Calculated properties

YAlN2 (space group R3m)
functional: PBE
computed band gap: 1.77 eV